1. La2AuP2O [C2/m, monoclinic], (001) face, outermost layer O, subsurface La: r2SCAN E_vac − E_F 2.65 eV
2. Ba2Cu3AuSb4 [P-4m2, tetragonal], (100) face, outermost layer BaCu2Sb2, subsurface BaCuAuSb2: r2SCAN E_vac − E_F 3.83 eV
3. Sc6As5Te [C2/m], (10-1) surface, ending in Sc over Sc4As5Te: r2SCAN E_vac − E_F 3.85 eV
4. CeNi2Al3 [P6/mmm, hexagonal], (10-10) face, outermost layer Ni, subsurface 2 Al: r2SCAN E_vac − E_F 4.25 eV
5. Tm6CoBi2 [P-62m, hexagonal], (0001) face, outermost layer Tm3Co, subsurface Tm3Bi2: r2SCAN+rVV10 E_vac − E_F 3.02 eV
6. Ni3Pd2 [R-3m, rhombohedral], (01-12) face, outermost layer Pd, subsurface Ni: r2SCAN E_vac − E_F 4.78 eV
7. Co2ZnGe [Fm-3m], (110) surface, ending in Co2ZnGe over Co2ZnGe: r2SCAN E_vac − E_F 4.84 eV
8. MgCo2Si [P4/mmm], (001) surface, ending in half a plane of Mg over Co: r2SCAN E_vac − E_F 3.19 eV
9. MnNi2Al3 [P4/mmm, tetragonal], (100) face, outermost layer MnNi2, subsurface 3 Al: r2SCAN E_vac − E_F 4.35 eV
10. NiPt [I41/amd, tetragonal], (101) face, outermost layer Ni, subsurface Pt: r2SCAN E_vac − E_F 4.71 eV
11. La2Pd3AuSn4 [P-4m2, tetragonal], (100) face, outermost layer LaPdAuSn2, subsurface LaPd2Sn2: r2SCAN E_vac − E_F 4.16 eV
12. Mn5Ir [Cmmm, orthorhombic], (131) face, outermost layer Mn5Ir, subsurface Mn5Ir: r2SCAN E_vac − E_F 4.65 eV
13. Zr2InC MAX phase [P63/mmc], (0001) surface, ending in In over Zr: r2SCAN E_vac − E_F 4.25 eV
14. GdAg2In [Fm-3m], (111) surface, ending in half a plane of Ag over Gd: r2SCAN E_vac − E_F 3.34 eV
15. DyPd2Si2 [I4/mmm], (001) surface, ending in Dy over Si: r2SCAN E_vac − E_F 2.90 eV
16. Heusler SmAu2In, (111) face, outermost layer half a plane of In, subsurface Au: r2SCAN E_vac − E_F 4.29 eV
17. HfRhGa [P-62m], (10-10) surface, ending in Ga over Rh: r2SCAN E_vac − E_F 4.74 eV
18. double hexagonal close-packed La, (0001) face, outermost layer La, subsurface La: r2SCAN E_vac − E_F 3.22 eV; vs observed: La (α, hexagonal, P63/mmc): work function = 3.5 eV
19. SrMgAu2Ga [I-4m2, tetragonal], (001) face, outermost layer half a plane of Au, subsurface MgGa: r2SCAN E_vac − E_F 4.18 eV
20. ScAg2 [I4/mmm], (101) surface, ending in Sc over Ag: r2SCAN E_vac − E_F 3.19 eV
21. ScMgPd2Ga2 [P-3m1], (10-10) surface, ending in ScMg over PdGa: r2SCAN E_vac − E_F 3.31 eV
22. AgCu2MnSe4 [I-42m], (001) surface, ending in half a plane of Cu over 2 Se: r2SCAN E_vac − E_F 5.77 eV
23. Mn5Ge3 [P63/mcm], (0001) surface, ending in 2 Mn over Mn3Ge3: r2SCAN E_vac − E_F 3.62 eV
24. IrVO5 [C2/c, monoclinic], (001) face, outermost layer half a plane of Ir, subsurface O: r2SCAN E_vac − E_F 6.80 eV
25. Sr2Ru3O10 [P-1, triclinic], (001) face, outermost layer half a plane of O, subsurface O and Sr: r2SCAN E_vac − E_F 4.95 eV
26. PrPdPb [P-62m, hexagonal], (11-21) face, outermost layer PdPb, subsurface Pr: r2SCAN E_vac − E_F 3.91 eV
27. SrRu2Ge2 [I4/mmm, tetragonal], (101) face, outermost layer Ge, subsurface Ru: r2SCAN E_vac − E_F 4.52 eV
28. Y3RuPd2 [P4/mmm, tetragonal], (101) face, outermost layer YPd, subsurface YRu: r2SCAN E_vac − E_F 3.30 eV
29. EuGe2-type CaSi2 [P-3m1], (01-11) surface, ending in Si over Ca: r2SCAN E_vac − E_F 3.96 eV
30. Ruddlesden-Popper Sr2CoO4, (001) face, outermost layer O, subsurface Sr: r2SCAN E_vac − E_F 3.12 eV
31. UCu2Ge2 [I4/mmm, tetragonal], (101) face, outermost layer half a plane of U, subsurface Cu: r2SCAN E_vac − E_F 2.90 eV
32. TiP2 [Pnma, orthorhombic], (001) face, outermost layer half a plane of P, subsurface P and Ti: r2SCAN E_vac − E_F 4.60 eV